Computed values

Lu3AgGa2 (P4/mmm, tetragonal) | DFT-PBEsol | C33 90.50 GPa | C44 56.66 GPa | isotropic Poisson ratio (VRH) 0.347 | polycrystalline longitudinal elastic wave velocity v_l 3.326 km/s | transverse acoustic velocity v_T in polycrystalline form 1.611 km/s | Debye characteristic temperature from elastic data 196.2 K